Task: estimate the DFT (r2SCAN) result for orthorhombic NbAuZnGa (space group Pmmm, #47).
Answer: EFG tensor eigenvalue Vzz for Au 28.2 ×10²¹ V/m² and asymmetry parameter of the electric field gradient at Au 0.17

Q: What does r²SCAN+rVV10 with HSE06 band edges give for a Zr_Bi center in tetragonal bismuth pentafluoride (space group I4/m, #87) (equilibrated with the crystal's decomposition phases)?
A: The formation energy at the VBM for charge state 0 is 1.99 eV.

Q: What does r²SCAN + SOC give for orthorhombic CuMnRhSe4 (space group Imma, #74)?
A: The Mn orbital moment for magnetization along the a axis is 0.019 Bohr magnetons and the orbital contribution to the Mn magnetic moment with spins oriented along the c axis is 0.026 Bohr magnetons.

Task: estimate the DFT (r2SCAN) result for Ca4Al6O12Te (space group I-43m).
Answer: maximum Pockels coefficient r_max 0.20 pm/V and largest product of the cubed refractive index and the Pockels coefficient 1.01 pm/V

Q: What does DFT (r2SCAN) give for rhombohedral Ti2AuAl3 (space group R-3m, #166)?
A: The EFG tensor eigenvalue Vzz for Au is 7.03 ×10²¹ V/m² and the asymmetry parameter of the electric field gradient at Au is 0.00.

Task: estimate the r²SCAN + SOC result for monoclinic Ag2TiV2S6 (space group C2/m, #12).
Answer: Ti orbital moment for magnetization along [302] -0.003 Bohr magnetons and V orbital moment for magnetization along [302] -0.023 Bohr magnetons

Q: What does r²SCAN+rVV10 give for CuS(0001) [P6_3/mmc]/InGaSb2(112) [P-4m2] [zincblende (110)] (remark: this method failed a lab check: work of separation)?
A: The interface separation energy is 0.53 J/m^2.

Q: What does DFT (r2SCAN) give for a vacancy of Ge next to a vacancy of Ge in diamond-cubic Ge (space group Fd-3m)?
A: The E(3-/4-) - E_VBM is 0.48 eV.

Q: What does DFT (r2SCAN) give for Sr2PdAuGa4 (space group Amm2)?
A: The size of the Au NMR quadrupolar coupling CQ is 179 MHz and the highest nuclear quadrupole resonance frequency of gold is 103 MHz.

Task: estimate the r²SCAN with HSE06 band edges result for a Sb_Sn center in cubic BaZn3Sn4O12 (space group Im-3, #204) (in the growth regime where the defect forms most readily) (remark: further charges may be stable).
Answer: formation energy at the VBM for charge state 0 0.30 eV

Task: estimate the r²SCAN+rVV10 result for monoclinic Ba4RhS (space group C2/m, #12).
Answer: plasma frequency 1.51 eV, r.m.s. Fermi speed 2.77 ×10⁵ m/s, resistivity–mean free path product (ρλ) 64.2 ×10⁻¹⁶ Ω m², lowest plasma frequency ωp 0.99 eV, maximum Drude plasma frequency 2.13 eV and resistivity–mean free path product along the best axis 35.8 ×10⁻¹⁶ Ω m²

Task: estimate the r²SCAN+rVV10 result for Rb2IrBr5Cl (space group I4mm).
Answer: absolute value of the spin moment μS at the Ir site (SOC included) 0.14 Bohr magnetons and spin contribution to the total magnetic moment with SOC 0.26 μB per formula unit

Task: estimate the r²SCAN with HSE06 band edges result for a Cd_i center in orthorhombic Cd2ZnS3 (space group Imm2, #44) (in the growth regime where the defect forms most readily) (remark: further charges may be stable).
Answer: defect formation energy with EF halfway between the VBM and CBM 0.91 eV

Q: What does DFT (r2SCAN) give for cubic Cs2NaHgF6 (space group Fm-3m, #225)?
A: The quadratic spin-wave dispersion coefficient is 386 meV Å² and the exchange stiffness coefficient is 0.86 pJ/m.

Q: What does DFT (r2SCAN) give for monoclinic Y4PtBi (space group P2_1/m, #11)?
A: The DOS at EF with SOC is 0.54 per eV per atom.

Task: estimate the r²SCAN+U result for trigonal cobalt trifluoride (space group P3_121, #152).
Answer: E_hull 15 meV atom⁻¹ and density 3.50 g/cm3
In experiments on CoF3 (hexagonal, R-3c), the density is 3.88 g/cm³.

Q: What does hybrid DFT (HSE06) give for cubic Rb2PaWO6 (space group Fm-3m, #225)?
A: The calculated bandgap is 0.4 eV.

Task: estimate the DFT (r2SCAN) result for orthorhombic FeNiPd4 (space group Cmmm, #65).
Answer: bandwidth of hyperbolic dispersion 0.00 eV

Task: estimate the r²SCAN+rVV10 result for Au-197 Moessbauer spectrometry of monoclinic AuPCl4 (space group P2_1/c, #14).
Answer: quadrupolar splitting for Au -5.35 mm/s, EFG tensor eigenvalue Vzz for Au -49.4 ×10²¹ V/m² and asymmetry parameter of the electric field gradient at Au 0.36

Task: estimate the DFT (r2SCAN) result for the 197Au Mössbauer spectrum of Pt2AuS4 (space group P2/m).
Answer: quadrupolar splitting for Au -2.78 mm/s, EFG tensor eigenvalue Vzz for Au -23.8 ×10²¹ V/m² and asymmetry parameter of the electric field gradient at Au 0.80

Task: estimate the HSE06 + SOC result for hole transport in trigonal LaTiSbO6 (space group P312, #149) (remark: The holes are so heavy that they may hop rather than move in bands, which the calculation assumes).
Answer: thermopower at 900 K for a doping level of 1e+18 cm⁻³ 900 μV/K, thermopower at 900 K for a doping level of 1e+19 cm⁻³ 702 μV/K, thermopower at 900 K for a doping level of 1e+20 cm⁻³ 504 μV/K and thermopower at 900 K for a doping level of 1e+21 cm⁻³ 306 μV/K

Task: estimate the hybrid DFT (HSE06) result for a V_O center in rhombohedral La2MgNiO6 (space group R-3, #148) (remark: further charges may be stable).
Answer: E(+/0) - E_VBM 1.55 eV and E_CBM - E(+/0) 1.13 eV

Q: What does r²SCAN + SOC give for orthorhombic Ta2MnB2 (space group Immm, #71)?
A: The orbital contribution to the Mn magnetic moment with spins oriented along the c axis is 0.026 Bohr magnetons.

Q: What does DFT (r2SCAN) give for orthorhombic K2Hg(BrO3)2(NO3)2 (space group Pnnm, #58)?
A: The EFG tensor eigenvalue Vzz for Hg is 2.95 ×10²¹ V/m² and the asymmetry parameter of the electric field gradient at Hg is 0.01.

Q: What does DFT (r2SCAN) give for trigonal lead borophosphate (space group P3_121, #152) (remark: signs depend on the cell's orientation)?
A: The second-harmonic generation coefficient d11 is -0.07 pm/V.

Q: What does r²SCAN+rVV10 give for SrSbTe2F (space group P4/nmm)?
A: The size of the Sb NMR quadrupolar coupling CQ is 85.8 MHz and the highest nuclear quadrupole resonance frequency of antimony is 25.8 MHz.

Task: estimate the r²SCAN + SOC result for trigonal Rb2GdYSe4 (space group P-3m1, #164).
Answer: magnetic anisotropy energy density 0.061 MJ/m³ and E_MCA 0.093 meV per magnetic atom

Task: estimate the HSE06 + SOC result for Ge0.6875Si0.3125/Si0.75Ge0.15625Sn0.09375, strained to Ge (001) (remark: the electron barrier from the first layer into the second missed its lab check).
Answer: VBM of the first layer relative to the second layer 0.203 eV and calculated Eg(second layer) 0.714 eV

Q: What does r²SCAN + SOC give for tetragonal Sc2CoCu (space group P4/mmm, #123)?
A: The magnetic anisotropy energy density is -0.097 MJ/m³ and the E_MCA is -0.040 meV per magnetic atom.

Task: estimate the DFT (r2SCAN) result for tetragonal MnIr2Pt (space group P4/mmm, #123).
Answer: EFG tensor eigenvalue Vzz for Mn 1.25 ×10²¹ V/m², EFG tensor eigenvalue Vzz for Ir -5.16 ×10²¹ V/m² and asymmetry parameter of the electric field gradient at Ir 0.24

Task: estimate the DFT (r2SCAN) result for ZnV2O4 (space group I41/a).
Answer: magnon energy bandwidth 84 meV

Task: estimate the hybrid DFT (HSE06) result for Ni on Ta's site in amorphous Ta2O5 (remark: this method missed its lab check; a learned potential made the glass).
Answer: std. dev. over sites, vertical level vs. VBM, -2 → -1 0.08 eV, std. dev. over sites, vertical level vs. VBM, -2 → -3 0.17 eV and std. dev. over sites, vertical level vs. VBM, -3 → -2 0.14 eV